When a Ge atom occupying an As lattice site (Ge_As) in ordered AlSb0.5As0.5 in P-4m2, No. 115 (an ordered alloy) is calculated with HSE06, the minimum Ge–Al interatomic distance in charge state 0 is 2.46 Å and the off-center displacement of Ge (charge state 0) is 0.03 Å.